First-principles data

Nb3CP in Cmcm
functional: DFT (r2SCAN)
intraband plasma frequency: 4.49 eV
rms Fermi velocity ⟨v_F²⟩^(1/2): 4.46 ×10⁵ m/s
ρλ: 12.0 ×10⁻¹⁶ Ω m²
lowest plasma frequency ωp: 3.45 eV
max. plasma freq.: 5.72 eV
product of resistivity and electron mean free path along the most favourable axis: 8.52 ×10⁻¹⁶ Ω m²

SrErCuS3 in Cmcm
functional: DFT (r2SCAN)
remark: 4f levels left out
energy above the convex hull: 0.0 meV/atom
crystallographic density Dx: 5.36 g cm⁻³

Nb2FeSi3 in P63/mmc
functional: DFT (r2SCAN)
bare Drude plasma energy: 2.72 eV
minimum unscreened ħω_p over polarizations: 2.52 eV
lowest plasmon excitation energy: 21.67 eV
total solar absorptance of an opaque surface: 45 %
T_lum (film thickness 10 nm): 16 %
energy width ΔE of the hyperbolic window: 0.00 eV

CaCuAs in P-6m2
functional: DFT (r2SCAN)
mean atomic volume: 20 Å³/atom

C2H8AuClN4S2 in C2/c
functional: r2SCAN+rVV10
hole effective mass along [001]: 0.36 m0
hole effective mass along [010]: 7.9 m0
effective mass of holes normal to the (100) plane: 18 m0

Pd5Pt2Al in Pbam
functional: DFT (r2SCAN)
Bader volume averaged over Pd sites: 15.1 Å³
Bader volume averaged over Pt sites: 18.3 Å³
Bader volume averaged over Al sites: 6.0 Å³

RaFe2Se3 in Pm
functional: r2SCAN+rVV10
NN Fe–Se separation: 2.39 Å
NN Ra–Se separation: 3.44 Å

Bi2O3 in Fdd2
functional: r2SCAN shifted to the HSE06 gap
na(589 nm): 2.57
nb(589 nm): 2.67
refractive index along the c axis at 589 nm: 2.45
experimental value: Bi2O3 (P21/c): refractive index = 2.48 (at 580 nm), refractive index = 2.45 (at 589 nm)

Ni3IrSb8 in P2/m
functional: DFT (r2SCAN)
C44: 41.8 GPa
C55: 77.6 GPa
C66: 66.7 GPa
C15: -0.4 GPa
C25: 0.8 GPa
C35: -0.3 GPa

Y3Rh8Cu in R3m
functional: DFT (r2SCAN)
4d-projected local density of states at the Fermi level per eV per yttrium atom: 0.21
4d-projected local density of states at the Fermi level per eV per rhodium atom: 0.80
3d-projected local density of states at the Fermi level per eV per copper atom: 0.12

C20H14ClNO2 in P-1
functional: r2SCAN+rVV10
formation energy per atom: -0.1 eV per atom

Ca2Cu3AlGe4 in P-4m2
functional: DFT (r2SCAN)
formation energy per atom: -0.4 eV per atom